formula, symmetry, system, theory, remark, highest phonon wavenumber at q = 0 (without LO–TO splitting) [cm-1]
Fe2AuPdNi4, P4/mmm, -, EAM (force field), without LO-TO splitting, 256
Y2Sc2BiSe3, Cmmm, -, DFT-PBEsol, without LO-TO splitting, 237
NpPt, Cmcm, +1% biaxial strain in the (001) plane, DFT-PBEsol, without LO-TO splitting, 129
Hf3Co4Ge4, Immm, -, SevenNet-l3i5 (machine-learned potential), without LO-TO splitting, 291
Y3Ru2Sn, P4/mmm, -, DFT-r2SCAN, without LO-TO splitting, 220
potassium trisulfide (K2S3), Cmc2_1, "+2.4% uniaxial strain along [100], other dimensions held", DFT-PBEsol, without LO-TO splitting, 449
UPtSb, P63/mmc, -, DFT-PBEsol, doubtful: this method may have relaxed the cell to another structure than the given one; without LO-TO splitting, 160
VMo5Ge2, P-4m2, -, MACE-MPA-0 (machine-learned potential), without LO-TO splitting, 260
Y2Pt4ZnIn3, P-4m2, -, SevenNet-0 (machine-learned potential), without LO-TO splitting, 217
TlAlPo2, I4/mcm, -, DFT-PBEsol, without LO-TO splitting, 293
RuNiPtGa, F-43m, -, SOGGA, without LO-TO splitting, 207
Mg2PbSe2Te, Cmc21, -, PET-MAD-S 1.6 (machine-learned potential), doubtful: it relaxed to a cell whose proportions differ from the given one's by over 8%; without LO-TO splitting, 297
magnesium boron nitride (Mg3BN3), P4/mmm, +0.75% biaxial strain in the (100) plane, PET-MAD-S 1.6 (machine-learned potential), without LO-TO splitting, 1739
MgPb3Sn2Se6, P3m1, -, vdW-DF2, without LO-TO splitting, 207
Cs2CaMgAg2S4, C222, -, SevenNet-0+D3(BJ) (machine-learned potential), without LO-TO splitting, 330
Ba2Sc2Sn2O, I4/mmm, -, DFT (LDA), without LO-TO splitting, 320
HfZrS2Te2, -, "two-dimensional structure, +1.5% uniaxial strain in its plane, at right angles to a shortest lattice vector, other dimensions held", DFT-PBEsol, without LO-TO splitting, 302
TiIrRhAl, I-4m2, -, DFT-PBEsol, without LO-TO splitting, 336
TaIrCoZn, F-43m, -, PET-OMat-S (machine-learned potential), without LO-TO splitting, 195
NaLi2Y3S6, C2/m, -, PET-OMat-S (machine-learned potential), without LO-TO splitting, 283
Sn2VReS8, Imm2, -, rVV10, without LO-TO splitting, 387
PbB2S4, I422, -, DFT-r2SCAN, without LO-TO splitting, 780
MoMg6, Fm-3m, -, PET-OMat-S (machine-learned potential), without LO-TO splitting, 354
NiAu4, I4/mmm, -, DFT-PBEsol, without LO-TO splitting, 218
BaBi2In2O7, R32, -, MACE-MPA-0 (machine-learned potential), without LO-TO splitting, 692
Au3Ge, Pm-3m, -, PET-OMat-S (machine-learned potential), without LO-TO splitting, 127
Fe7Ge, I4/mmm, -, PET-OMat-S (machine-learned potential), without LO-TO splitting, 289
TaRuCu4, F-43m, -, DFT-PBEsol, without LO-TO splitting, 405
InGa3Tl4Se8, P3m1, -, MACE-MPA-0+D3(BJ) (machine-learned potential), without LO-TO splitting, 250
LLF (LiLuF4), P2/c, -, SevenNet-0+D3(BJ) (machine-learned potential), without LO-TO splitting, 505
InGa2BAs4, P-4m2, -, DFT-PBEsol, without LO-TO splitting, 562
ZnPbP2, Aem2, -, PET-OMat-S (machine-learned potential), without LO-TO splitting, 314